First-principles data

LuO2 (C2/m, No. 12), (010)-oriented surface, d_slab = 7.1 Å by r2SCAN+SOC → CBM depth below vacuum 1.5 eV
IrCo (R3m), Fe substituting for Co (site 4 of 4), 6.25% Fe by GGA-PBEsol (remark: not the ground state) → density of states N(E) averaged over approximately EF ± 0.4 eV 1.224 states/eV per atom, spin polarisation in the vicinity of the Fermi level -17.48 %, total spin moment ms of the cell 27.17 μB, highest spin magnetic moment among all atomic sites 2.567 μB
Li3NbO4 (I-43m), V substituting for Nb, 1 in 4 by r2SCAN meta-GGA → calculated largest spacing between adjacent energy levels near the Fermi level 3.256 eV, calculated energy gap between occupied and unoccupied states 3.256 eV
MnNi3 (R-3m, No. 166) by GGA-PBEsol → net magnetic moment μ 1.1 Bohr magnetons per atom [experimental value: MnNi3 (Cu3Au type, Pm-3m): saturation moment per atom 1.1 μB (0 K, ordered state)]
ScHfPt4Al2 (P-6m2, No. 187), Ti atom occupying a Hf lattice site, 1-in-4 replacement by SOGGA → density of states N(E) averaged over approximately EF ± 0.4 eV 0.502 states/eV per atom
Hf2NiC (Cmcm, No. 63), (001)-oriented surface, d_slab = 5.1 Å by HSE06 hybrid DFT → density of states N(E) averaged over approximately EF ± 0.2 eV 0.550 states/eV per atom
antiperovskite Rb3AuO (Pm-3m), neutral O vacancy, 40-atom cell by r2SCAN meta-GGA → total spin moment ms of the cell 0.094 μB, highest spin magnetic moment among all atomic sites 0.003 μB
V5WRu4 (P4/mmm), (110) surface, 4.2 Å film by HSE06 hybrid DFT → electron work function 4.6 eV
SiTe2 (C2/c, No. 15), B atom occupying a Si lattice site, 1-in-12 replacement by rVV10 → calculated energy gap between occupied and unoccupied states 0.000 eV
BaCdS2 (Pnma, No. 62), neutral vacant S site (6-fold site), 32-site supercell by DD-PBE0 → calculated largest spacing between adjacent energy levels near the Fermi level 2.213 eV, calculated energy gap between occupied and unoccupied states 2.213 eV
Zn3V2O8 (Cmce, No. 64), Ge atom occupying a Zn lattice site (site 1 of 2), 1-in-6 replacement by HSE06 hybrid DFT → calculated energy gap between occupied and unoccupied states 2.623 eV
VNi3 (P63/mmc, No. 194), (0001)-oriented surface, d_slab = 8.2 Å by r2SCAN meta-GGA → density of states N(E) averaged over approximately EF ± 0.2 eV 0.904 states/eV per atom